Calculated properties

compound, case, method, remark, energy relative to the monoclinic film [meV per formula unit]
Hf0.5Zr0.5O2 (Pca2₁) doped with Si at 6.25% of the cation sublattice, "polar-phase (001) in-plane lattice, ε∥ = +2%, this phase in its lowest-energy epitaxial orientation, single quasirandom Hf15Zr15Si2O64 supercell", DFT (LDA), not checked against measurements, 62.2